We ran PBEsol on the (010) surface plane of BiAuCaSe3 (P21/m) (6.0 Å film) and found that its E_surf is 0.50 J/m2.